Within r2SCAN with half a core hole, an O atom (neighbours Ga at 1.82 Å (which has 5 O), In at 2.11 Å (6 O), In at 2.16 Å (5 O)) in amorphous indium gallium zinc oxide with an atomic ratio of In:Ga:Zn = 1:2:1 (quenched sample no. 1, free of defects, convolved with a 1 eV broadening function, energies calibrated on the observed peak of ZnO) (remark: such values missed their lab check; a learned potential made the glass) is found to have an onset energy of the oxygen K-edge NEXAFS spectrum at the 0.25 Mb level of 531.78 eV, a normalized first moment of the O K-edge XAS spectrum over 528–548 eV of 539.01 eV, a location of the 1st of 4 maxima in the O K-edge absorption cross-section of 533.0 eV, a position of the 2nd of 4 oxygen K-edge absorption peaks of 535.8 eV, a photon energy at the 3rd of 4 O K-edge absorption maxima of 541.2 eV and an O K-edge NEXAFS peak position (4th of 4) of 545.8 eV.
Within rev-vdW-DF2, the surface reaction HCHO_ads → HCO_ads + H_ads on single-crystal Ir(211) (remark: this method missed its lab check) is found to have an intrinsic activation energy of the surface step, from the adsorbed reactant of 0.16 eV and a TS energy vs. gas-phase reactant of -1.64 eV.
The reaction N-H* + HfCp2Me2 → N-Hf(C5H5)2Me* + CH4 (HfCp2Me2 = bis(cyclopentadienyl)dimethylhafnium) on amorphous Si3N4 surface with 4.3 NH2 nm⁻² and 4.3 NH nm⁻² (simulation cell cross-section 1.16 nm²) was studied in optB88-vdW//r2SCAN+rVV10 (remark: not checked against measurements; its edge-sharing tetrahedra may be unusually reactive; one patch of a glass that a learned potential made; the slab has a lower form), where its energy change of reaction from isolated reactants to adsorbed products equals -2.18 eV, its net reaction energy with reactants and products at infinite separation equals -1.92 eV and its byproduct desorption energy, E_des equals 0.26 eV.
Within r2SCAN+rVV10, the etch step *ReF5 + *F → ReF6(g) (the Re is an adatom, and takes F from the terrace) on F-covered Re(0001) (1.0 F atoms per nm² on the terrace) (1.05 nm^2 surface supercell) (remark: not checked against measurements; the open-shell product is less sure) is found to have a reaction energy including product desorption of 3.83 eV and a reaction energy of the product desorption step of 2.72 eV.